Calculated properties

TcRe4C3 [Cmcm, No. 63], dilute O impurity / r2SCAN / heat of solution of O on C's site -0.89 eV / heat of solution of O on C's site at saturation 1.55 eV / change of volume by one atom of O on C's site 1.3 Å³
Hf2Lu4C5 [P-3m1, No. 164], dilute O impurity / r2SCAN / heat of solution of O on C's site -7.84 eV / heat of solution of O on C's site at saturation -1.23 eV / change of volume by one atom of O on C's site -4.2 Å³
HfSc3C2 [P-3m1, No. 164], dilute O impurity / LDA / heat of solution of O on C's site -8.60 eV / heat of solution of O on C's site at saturation -1.33 eV / change of volume by one atom of O on C's site -4.4 Å³
WNbC2 [P63/mmc, No. 194], dilute O impurity / r2SCAN / heat of solution of O on C's site -2.23 eV / heat of solution of O on C's site at saturation 1.32 eV / change of volume by one atom of O on C's site 2.3 Å³